Calculated properties

1. β-Si3N4(10-10) functionalized with NH2 at 4.5/nm² and NH at 4.5/nm², band of the antisymmetric N-H stretch of hydrogen-bonded NH2 bonded to Si (6 modes per cell), 1.3 nm² per periodic cell: rev-vdW-DF2 (remark: such values missed their lab check in r2SCAN+rVV10) intensity-weighted centroid of the harmonic frequencies 3420 cm^-1
2. alpha-cristobalite SiO2 (101) surface carrying 4.9 × 10¹⁴ single silanols/cm², band of the antisymmetric Mo-Cl stretch of Cl bonded to Mo (the lower in wavenumber of 2 such; one mode per cell) at the reacting site before the step O-MoCl4* + H2O + H2O → O-MoCl3(OH)* + HCl + H2O (earlier: MoCl5 binds at O-H and loses Cl as HCl), 1.6 nm² per periodic cell: rev-vdW-DF2 (remark: such values missed their lab check in r2SCAN+rVV10; less sure, as it couples to atoms that were held) harm. freq. 372 cm^-1
3. wurtzite GaN (P63mc, #186), N-Al pair (N_i–Al_Ga), charge -1, C1 symmetry, local vibrational mode: the 6th highest of 8, in a phonon gap: DFT-r2SCAN (remark: its lab check passed, but had no case like this) harm. freq. 402 cm^-1, harmonic wavenumber after ¹⁴N → ¹⁵N isotopic substitution at the defect N atom 399 cm^-1, ω_harm (¹⁴N → ¹⁵N at an N 1.49 Å from the defect N) 399 cm^-1
4. bixbyite In2O3, C-C pair (C_O–C_O), charge +4, C1 symmetry, local vibrational mode: the 2nd highest of 6 found about its light atoms: DFT-r2SCAN (remark: its lab check passed, but had no case like this; further local modes may be missing) harm. freq. 1189 cm^-1, harmonic wavenumber for ¹²C → ¹³C isotopic substitution at both C sites of the defect 1155 cm^-1